{"formula": "reaction Hf(N(CH3)2)3(Cp)* + H* → Hf(N(CH3)2)3* + CpH* on Si-terminated HfSi(210) (axes b < c < a)", "xc": "RPBE//rev-vdW-DF2", "remark": "the path may rise further; only an estimate, as no saddle converged", "activation barrier from reactants adsorbed at infinite separation [eV]": 0.59}
{"formula": "the reaction Al(CH3CH(CH2)CH3)3Cl* + Ni(tmeda)Cl* → Ni(CH3CH(CH2)CH3)(tmeda)Cl* + Al(CH3CH(CH2)CH3)2Cl* on Al-terminated Ni2Al3(10-11)", "case": "tmeda: tetramethylethylenediamine", "xc": "optB88-vdW//rev-vdW-DF2", "remark": "the same calculation in rev-vdW-DF2 missed its lab check; only an estimate, as no saddle converged; further bonds break past the saddle; the top lies below the separated reactants or products", "activation barrier from reactants adsorbed at infinite separation [eV]": 2.40}
{"formula": "reaction Ir(acac)(CO)2* + O* → Ir(acac)(CO)* + CO2* on Ir(100)", "case": "acac: acetylacetonate", "xc": "RPBE//rev-vdW-DF2", "remark": "only an estimate, as no saddle converged", "activation barrier from reactants adsorbed at infinite separation [eV]": 1.23}
{"formula": "surface step Rh(CH₂CHCH₂)₃* + O* → Rh(CH₂CHCH₂)₂(CH₂CHCH)* + OH* on an Rh(211) slab carrying 7.9 preadsorbed O atoms per nm²", "case": "1.78 nm² cell", "xc": "r2SCAN+rVV10//rev-vdW-DF2", "remark": "the same calculation in rev-vdW-DF2 missed its lab check on clean surfaces' barriers; the layer rearranges into a higher form than its reference, and a lower one may exist; the barrier may be far too high, as the path may not begin at the reactant's lowest pose; the slab's lower magnetic state isn't used", "activation barrier from reactants adsorbed at infinite separation [eV]": 1.40}
{"formula": "the reaction MoF5* + Al* → MoF4* + AlF* on Mo(110) precovered with 14.3 Al per nm²", "case": "1.12 nm² cell", "xc": "r2SCAN+rVV10//rev-vdW-DF2", "remark": "the same calculation in rev-vdW-DF2 missed its lab check on clean surfaces' barriers; an adsorbed state may be short-lived; it may split as it lands", "activation barrier from reactants adsorbed at infinite separation [eV]": 0.74}
{"formula": "reaction Sc(N(CH3)2)* + H* → Sc* + HN(CH3)2* on Sc/Si-terminated ScSi(010) (axes c < a < b)", "xc": "optB88-vdW//rev-vdW-DF2", "remark": "the same calculation in rev-vdW-DF2 missed its lab check; the saddle is only one stage's, and another may be higher; DFT didn't follow the whole path", "activation barrier from reactants adsorbed at infinite separation [eV]": 1.79}
{"formula": "surface step RuOF₄* + Si* → RuOF₃* + SiF* on an Ru(0001) slab carrying 11.8 preadsorbed Si atoms per nm²", "case": "1.02 nm² cell", "xc": "r2SCAN+rVV10//rev-vdW-DF2", "remark": "the same calculation in rev-vdW-DF2 missed its lab check on clean surfaces' barriers; the surface itself rearranges; an adsorbed state may be short-lived; it may split as it lands; the layer has a lower arrangement that the search missed; the barrier may be too high, as the path starts above the reactants' lowest state; the layer rearranges into a higher form than its reference, and a lower one may exist; only an estimate, as no saddle converged", "activation barrier from reactants adsorbed at infinite separation [eV]": 1.71}
{"formula": "surface reaction ZrF₄* + AlI₃* → AlFI₃* + ZrF₃* on Al-terminated D0_23-ZrAl₃(110)", "xc": "rev-vdW-DF2", "remark": "this method missed its lab check; close to its periodic image, so may depend on the cell's size; further bonds break past the saddle; the top lies below the separated reactants or products", "activation barrier from reactants adsorbed at infinite separation [eV]": 1.30}